{"compound": "Ta4VPd", "space_group": "Amm2", "system": "+3% uniaxial strain along [100], other dimensions held", "method": "SOGGA", "N(E) within ~0.2 eV of E_F [states/eV per atom]": 0.970, "E(ε) − E(0) [meV per atom]": 12.65, "longitudinal stress in uniaxial tension (+) or compression (−) [GPa]": 8.128}
{"compound": "TiAuTl2", "space_group": "P4/mmm", "method": "LAK", "N(E) within ~0.2 eV of E_F [states/eV per atom]": 0.667, "average band velocity magnitude at E_F [10⁵ m/s]": 3.787}
{"compound": "tetragonal Fe6In2N", "space_group": "P4/mmm", "method": "r²SCAN", "N(E) within ~0.2 eV of E_F [states/eV per atom]": 0.547, "DOS spin polarization near E_F [%]": -60.55, "largest on-site spin moment [μ_B]": 2.763}
{"compound": "hexagonal Hf3IrCu2Al3", "space_group": "P-62m", "system": "P = 12 GPa", "method": "r²SCAN", "N(E) within ~0.2 eV of E_F [states/eV per atom]": 0.582}
{"compound": "monoclinic NiAgCu6", "space_group": "P2/m", "system": "P = 5 GPa", "method": "HSEsol+SOC", "N(E) within ~0.2 eV of E_F [states/eV per atom]": 0.232}
{"compound": "hexagonal Ga2AsTe", "space_group": "P63/mmc", "method": "r²SCAN", "remark": "doubtful", "N(E) within ~0.2 eV of E_F [states/eV per atom]": 0.358}
{"compound": "L12 TiPd3", "space_group": "Pm-3m", "system": "under biaxial strain of -1.2% in the (111) plane", "method": "TPSS", "remark": "doubtful: the average over energy may be far from the value at the Fermi level itself, and can even change the other way", "N(E) within ~0.2 eV of E_F [states/eV per atom]": 0.538, "average band velocity magnitude at E_F [10⁵ m/s]": 2.149}
{"compound": "orthorhombic La2AgAuSn4", "space_group": "Amm2", "system": "lattice fixed to that of La2AgAuGa4", "method": "SG4", "N(E) within ~0.2 eV of E_F [states/eV per atom]": 0.452}
{"compound": "orthorhombic CrFe", "space_group": "Pmma", "method": "mBEEF", "remark": "doubtful", "N(E) within ~0.2 eV of E_F [states/eV per atom]": 1.036, "average band velocity magnitude at E_F [10⁵ m/s]": 3.014, "DOS spin polarization near E_F [%]": 5.32, "largest on-site spin moment [μ_B]": 2.298}
{"compound": "Ni3Sn-type Ti3In", "system": "uniaxially strained by -0.5% along [1-100]", "method": "r²SCAN", "N(E) within ~0.2 eV of E_F [states/eV per atom]": 0.866, "E(ε) − E(0) [meV per atom]": 0.239, "longitudinal stress in uniaxial tension (+) or compression (−) [GPa]": -0.632}
{"compound": "hexagonal ordered Cs2Rb0.5K0.5As", "space_group": "P-6m2", "method": "PBEsol+D3(BJ)", "N(E) within ~0.2 eV of E_F [states/eV per atom]": 0.442}
{"compound": "monoclinic TiMo2S6", "space_group": "Cm", "system": "under biaxial strain of -1% in the (100) plane", "method": "LDA", "N(E) within ~0.2 eV of E_F [states/eV per atom]": 0.365}
{"compound": "tetragonal TiNbTe", "space_group": "P4/nmm", "system": "lattice fixed to that of TiNbSe", "method": "r²SCAN+D3(BJ)", "N(E) within ~0.2 eV of E_F [states/eV per atom]": 0.709}
{"compound": "tetragonal Mg4CuGa", "space_group": "I422", "method": "N12-SX", "N(E) within ~0.2 eV of E_F [states/eV per atom]": 0.324}
{"compound": "Cu3Au-type TiPt3", "system": "-3% strain along [110], no Poisson relaxation", "method": "vdW-DF3-opt2", "remark": "doubtful", "N(E) within ~0.2 eV of E_F [states/eV per atom]": 0.468, "average band velocity magnitude at E_F [10⁵ m/s]": 2.467}
{"compound": "WIr5Al4", "space_group": "P4/mmm", "method": "vdW-DF3-opt1", "N(E) within ~0.2 eV of E_F [states/eV per atom]": 0.282}